Simulation summary

the reaction (CH3)2NNH2* → CH3N(CH2)NH2* + H* on Ru(0001) precovered with 2.9 CH2CHCH2 per nm², 1.02 nm² cell by harmonic transition-state theory on optB88-vdW//rev-vdW-DF2 (remark: the same calculation in rev-vdW-DF2 missed its lab check on clean surfaces' barriers; any barrier to entering the layer is left out; may be too fast, as any rise to the separated fragments isn't counted) → log₁₀ of the reaction probability per gas-surface collision at 300 °C, without blocking by the layer -2.3
hydroxylated α-cristobalite SiO₂(101) (single silanols, 4.9 OH/nm²), band of the O-H stretch of hydrogen-bonded OH bonded to Si (one mode per cell) at the reacting site after the step O-Hf(C5H5)(NMe2)(OH)* + H2O → O-Hf(C5H5)(OH)2* + HNMe2 (earlier: HfCp(NMe2)3 binds at O-H and loses NMe2 as HNMe2, then H2O replaces the grafted group's NMe2 with OH, releasing HNMe2), in-plane cell area of 1.6 nm² by rev-vdW-DF2 (remark: the product may have lower forms) → mean bond distance of the stretching bonds 0.995 angstrom
tetragonal Al₂SbAs [P4̄m2, tetragonal], aluminum-site molybdenum, ordered alloy, under the most favorable growth conditions for the defect, Δμ_Mo = -0.18 eV and Δμ_Al = -0.48 eV relative to the elemental phases by r2SCAN+rVV10 with HSE06 band edges (remark: not checked against measurements) → defect formation energy of the +1 charge state for EF at the valence band edge 1.92 eV, defect formation energy of the 0 charge state for EF at the valence band edge 2.61 eV, defect formation energy of the -1 charge state for EF at the valence band edge 4.09 eV, defect formation energy of the -2 charge state for EF at the valence band edge 6.10 eV, formation energy (EF = Eg/2) 2.58 eV
cleavage of the SiHF-Si back bond (the Si-Si bond) by aqueous OH⁻ and N(CH₃)₄⁺ on an edge of a ten-atom Si cluster capped with H, representing a Si(100) face, 1 M pre-complexed etchant, +3 explicit H2O, associative route by ωB97M-V/SMD//B3LYP-D4 (remark: this method missed its lab check) → Gibbs free energy of the reactant complex relative to the separated reactants at 25 °C 21.0 kJ/mol, ΔG of the first intermediate (adduct) vs. separated reactants at 25 °C -33.7 kJ/mol, ΔG of the second intermediate vs. separated reactants (bond broken, new group bound to the center, 25 °C) -36.4 kJ/mol, free energy of the H-transfer transition state TS3 relative to the isolated reactants at 25 °C -27.9 kJ/mol, G(product complex) − G(separated reactants) at 25 °C -111.3 kJ/mol
beta-Ga₂O₃ [C2/m, monoclinic], complex formed by oxygen-site carbon and an interstitial lithium atom, net charge +1, at the O lattice position having 3 Ga atoms 1.84 to 1.94 Å away by r2SCAN meta-GGA (remark: such values missed their lab check) → O 1s initial-state CLS (binding-energy scale, perfect-crystal reference) of one atom at a distance of 4.1 Å from the defect centre -0.05 eV, O 1s initial-state CLS (binding-energy scale, perfect-crystal reference) of one atom at a distance of 4.5 Å from the defect centre 0.53 eV
pristine NiSi(010) in the Pnma setting with b as the smallest lattice parameter, Zr atom (bonded to 3 N and 5 C, and to Si and Ni of the surface) of intact adsorbed ZrCp(NMe2)3, areal coverage of 0.44 per square nanometer by r2SCAN on r2SCAN+rVV10 geometries (remark: the thin slab distorts; the surface is metastable, as it has a lower form; partly dissociated, with a bond stretched by over 18%) → ground-state QTAIM charge of Zr 2.09 e, final-state partial charge on Zr from Bader analysis, including the charge of the core hole 1.73 e, number of electrons gained by the adsorbate on core-hole formation from Bader analysis, which overestimates the charge transfer 1.05
amorphous In-Ga-Zn oxide (In:Ga:Zn = 3:1:2), O atom (bonded to 2 In and 1 Zn; to 2 In and 2 Zn without the defect; 2.79 Å from the defect) at an O vacancy with one H 4.0 Å away (charge -1; as H on metal; the missing O was bonded to 2 In and 2 Zn; the metals nearest to the vacant site are In at 1.3 Å, In at 1.7 Å, In at 2.8 Å, Zn at 3.8 Å and Ga at 3.8 Å) by LAK on r2SCAN geometries (remark: such values missed their lab check; a learned potential made the glass; metals trap two of the electrons, and in HSE06 such forms are almost never as stable as charge +1) → ¹⁷O C_Q 4.78 MHz
HF-treated Si(110) (starting termination of one H per top Si, uptake of 3.2 HF per nm²), recoil ejection of SiH2F from the surface, SiH₂F group with 1 Si–Si back-bond and its Si at 0.95 Å below the outermost atom, launched as a whole along the outward normal, 1.25 nm² surface cell, T = 0 K by r2SCAN molecular dynamics (remark: not checked against measurements) → estimated outward kinetic energy of the ejected SiH₂F after a recoil of 5.3 eV 0.34 eV, estimated outward kinetic energy of the ejected SiH₂F after a recoil of 5.685 eV 0.83 eV